Calculated properties

| formula | symmetry | functional | result |
|---|---|---|---|
| GaHfIrNi | I-4m2 | r2SCAN meta-GGA | mean Bader charge on hafnium atoms 1.68 e; mean Bader charge on nickel atoms -0.34 e; mean Bader charge on iridium atoms -1.57 e; mean Bader charge on gallium atoms 0.22 e |
| Ag3Mg4Pd2 | P-3m1 | r2SCAN meta-GGA | mean Bader charge on magnesium atoms 1.56 e; mean Bader charge on palladium atoms -1.64 e; mean Bader charge on silver atoms -0.99 e |
| C14H12O2S2 | P-1 | r²SCAN+rVV10 | mean Bader charge on carbon atoms -0.07 e; mean Bader charge on hydrogen atoms 0.08 e; mean Bader charge on oxygen atoms -1.33 e; mean Bader charge on sulfur atoms 1.33 e |
| IrMn2Ni | I-4m2 | r2SCAN meta-GGA | mean Bader charge on manganese atoms 0.70 e; mean Bader charge on nickel atoms -0.21 e; mean Bader charge on iridium atoms -1.20 e |
| Al8RhSc2 | P4/mmm | r2SCAN meta-GGA | mean Bader charge on scandium atoms 1.30 e; mean Bader charge on rhodium atoms -4.49 e; mean Bader charge on aluminum atoms 0.24 e |
| SnMo6Te6 | C2/m | r²SCAN+rVV10 | mean Bader charge on tin atoms 0.73 e; mean Bader charge on molybdenum atoms 0.46 e; mean Bader charge on tellurium atoms -0.58 e |
| BaGa12Ir6 | R-3m | r2SCAN meta-GGA | mean Bader charge on barium atoms 1.30 e; mean Bader charge on iridium atoms -1.23 e; mean Bader charge on gallium atoms 0.50 e |
| Ag4In7Sr3 | C2/m | r2SCAN meta-GGA | mean Bader charge on strontium atoms 1.37 e; mean Bader charge on silver atoms -0.73 e; mean Bader charge on indium atoms -0.17 e |
| C12H11AgF3N3O3S2 | P-1 | r²SCAN+rVV10 | mean Bader charge on fluorine atoms -0.68 e |
| Ba2CoCu2O7Y | Pmmm | r²SCAN+U | mean Bader charge on barium atoms 1.56 e; mean Bader charge on yttrium atoms 2.24 e; mean Bader charge on copper atoms 1.10 e; mean Bader charge on cobalt atoms 1.33 e; mean Bader charge on oxygen atoms -1.27 e |
| BaMnBr6 | C2/c | r²SCAN+U+rVV10 | mean Bader charge on barium atoms 1.57 e; mean Bader charge on manganese atoms 1.43 e; mean Bader charge on bromine atoms -0.50 e |
| Mn2Co2RhIrAl2 | P-4m2 | r2SCAN meta-GGA | mean Bader charge on manganese atoms 0.71 e; mean Bader charge on cobalt atoms -0.54 e; mean Bader charge on rhodium atoms -1.91 e; mean Bader charge on iridium atoms -2.42 e; mean Bader charge on aluminum atoms 1.99 e |
| Ag3F8Mn | R-3 | r²SCAN+U | mean Bader charge on silver atoms 1.03 e; mean Bader charge on manganese atoms 2.24 e; mean Bader charge on fluorine atoms -0.66 e |
| Ti4SnGeN2 | P-6m2 | r2SCAN meta-GGA | mean Bader charge on titanium atoms 1.47 e; mean Bader charge on tin atoms -0.93 e; mean Bader charge on germanium atoms -1.09 e; mean Bader charge on nitrogen atoms -1.92 e |
| AgLaSe3Sr | Pnma | r²SCAN+rVV10 | mean Bader charge on silver atoms 0.13 e; mean Bader charge on strontium atoms 1.54 e; mean Bader charge on lanthanum atoms 1.82 e; mean Bader charge on selenium atoms -1.16 e |
| NZr3 | Cmme | r2SCAN meta-GGA | mean Bader charge on zirconium atoms 0.70 e; mean Bader charge on nitrogen atoms -2.00 e |